## tantalum ruthenium silicide (Ta2RuSi2) in No. 12, V_Ta^0 defect, 30-atom supercell, elemental reference states
HSE06 results
remark: doubtful: it includes the strain energy of another functional's geometry
formation enthalpy: 3.11 eV

## RbC in Pnma, neutral He interstitial, 32-atom cell, Rb-rich
PBEsol results
formation enthalpy: 0.28 eV

## hafnium cobalt nickel silicide (HfCoNiSi3) in No. 160, Co_i^0 defect, 24-atom supercell, elemental reference states
r2SCAN results
formation enthalpy: -0.65 eV

## Au-Ag-In compound AuAg6In2 in No. 12, Ag_In^0 defect, 36-atom supercell, elemental reference states
PBEsol results
formation enthalpy: 0.32 eV

## In4Al2As5Sb in No. 156, In_As^0 defect (site 1 of 5), 36-atom supercell, elemental reference states
PBEsol results
formation enthalpy: 2.40 eV

## MgHf3N4 in Pm-3m, neutral N vacancy (next to 4 Hf and 2 Mg), 32-atom cell, from the pure elements
r2SCAN results
remark: doubtful
formation enthalpy: 4.45 eV

## In6Ga2N5As3 in No. 156, O_i^0 defect, 48-atom supercell, elemental reference states
BEEF-vdW results
remark: doubtful: it includes the strain energy of another functional's geometry
formation enthalpy: -2.79 eV

## hafnium vanadium antimonide (Hf6VSb2) in No. 157, C_i^0 defect, 27-atom supercell, elemental reference states
HSE06 results
remark: doubtful: it includes the strain energy of another functional's geometry
formation enthalpy: -0.99 eV

## ordered MgIn1.5Ga0.5O4 in No. 166, V_Ga^0 defect, 56-atom supercell, elemental reference states
PBEsol results
formation enthalpy: 8.91 eV

## lithium barium niobium oxide (LiBa5Nb4O15) in No. 166, V_Ba^0 defect (site 1 of 3), 25-atom supercell, elemental reference states
SevenNet-l3i5 (machine-learned potential) results
formation enthalpy: 6.04 eV

## Ag2TeS in Pc, neutral S vacancy, 32-atom cell, from the pure elements
r2SCAN+SOC results
remark: doubtful: it includes the strain energy of another functional's geometry
formation enthalpy: 0.71 eV

## cesium lutetium silver chloride (Cs2LuAgCl6) in No. 225, V_Lu^0 defect, 40-atom supercell, elemental reference states
r2SCAN+rVV10 results
remark: doubtful: it includes the strain energy of another functional's geometry
formation enthalpy: 10.26 eV

## magnesium tin oxide (Mg3Sn5O8) in No. 6, V_Sn^0 defect (site 5 of 5), 32-atom supercell, elemental reference states
HSE06+D3(BJ) results
remark: doubtful: it includes the strain energy of another functional's geometry
formation enthalpy: 2.10 eV

## melilite-type Sr2MnSi2O7, Si_Mn^0 defect, 48-atom supercell, elemental reference states
r2SCAN results
formation enthalpy: 2.86 eV

## Pt-Pd-Ga compound Pt12Pd3Ga in No. 123, V_Pd^0 defect (site 1 of 2), 32-atom supercell, elemental reference states
PET-MAD-S 1.6 (machine-learned potential) results
formation enthalpy: 0.83 eV

## gold indium antimonide (Au3In4Sb2) in No. 156, V_Au^0 defect (next to 7 In and 1 Sb), 36-atom supercell, elemental reference states
PET-OMAD-S (machine-learned potential) results
formation enthalpy: 0.90 eV

## Ga7P3As2Sb2 in No. 8, V_P^0 defect (site 2 of 3), 42-atom supercell, elemental reference states
PET-OMat-S+D3(BJ) (machine-learned potential) results
formation enthalpy: 1.99 eV

## niobium manganese silicide (Nb3Mn8Si) in No. 156, V_Nb^0 defect (next to 12 Mn and 4 Nb), 36-atom supercell, elemental reference states
r2SCAN+rVV10 results
remark: doubtful
formation enthalpy: 3.87 eV

## La2NTe in No. 66, V_N^0 defect, 32-atom supercell, elemental reference states
HSE06 results
remark: doubtful: it includes the strain energy of another functional's geometry
formation enthalpy: 3.27 eV

## SnSi7Ge8 in Pmm2, neutral Si vacancy (site 3 of 5), 32-atom cell, from the pure elements
HSE06 results
remark: doubtful: it includes the strain energy of another functional's geometry
formation enthalpy: 3.02 eV

## V6WMo in Amm2, neutral V vacancy (site 2 of 4), 32-atom cell, from the pure elements
r2SCAN results
formation enthalpy: 3.33 eV

## Ba2Ga7Sn in P-4m2, neutral Ba vacancy, 30-atom cell, from the pure elements
HSE06 results
remark: doubtful: it includes the strain energy of another functional's geometry
formation enthalpy: 3.04 eV

## barium gold gallium silicide (BaAu2GaSi) in No. 129, V_Ba^0 defect, 30-atom supercell, elemental reference states
r2SCAN+D4 results
remark: doubtful: it includes the strain energy of another functional's geometry
formation enthalpy: 3.83 eV

## ordered In0.25Ga0.5Al0.25As in No. 12, Al_Ga^0 defect, 32-atom supercell, elemental reference states
HSE06 results
remark: doubtful: it includes the strain energy of another functional's geometry
formation enthalpy: -0.57 eV

## TiMo3Se2Te6 in No. 156, V_Se^0 defect (next to 3 Ti), 36-atom supercell, elemental reference states
r2SCAN+rVV10 results
remark: doubtful: a reported test of magnetic order or of stability may not show what is said of it
formation enthalpy: 1.31 eV

## K2YSbTe4 in P2/m, neutral Y-on-Sb antisite, 32-atom cell, from the pure elements
r2SCAN results
formation enthalpy: -4.29 eV

## strontium gold zinc germanide (Sr2Au4ZnGe3) in No. 115, V_Ge^0 defect (5-fold site), 30-atom supercell, elemental reference states
r2SCAN results
formation enthalpy: 1.01 eV

## AuCu5Sn3Bi3 in P3m1, neutral Au interstitial, 36-atom cell, from the pure elements
MACE-MPA-0 (machine-learned potential) results
formation enthalpy: -0.16 eV

## ordered CsMg0.5Cd0.5P in No. 115, V_P^0 defect, 24-atom supercell, elemental reference states
PBEsol+D3(BJ) results
remark: doubtful: it includes the strain energy of another functional's geometry
formation enthalpy: 3.05 eV

## InGa6P2As5 in No. 8, V_As^0 defect (site 4 of 5), 42-atom supercell, elemental reference states
r2SCAN+D3(BJ) results
remark: doubtful
formation enthalpy: 3.84 eV

## Cd3Zn3STe5 in No. 1, Zn_Cd^0 defect (site 1 of 3), 24-atom supercell, elemental reference states
r2SCAN results
formation enthalpy: 0.03 eV

## ordered In0.75Ga0.25As0.75Sb0.25 in No. 1, Ga_i^0 defect, 32-atom supercell, elemental reference states
PET-OMat-S+D3(BJ) (machine-learned potential) results
formation enthalpy: 1.30 eV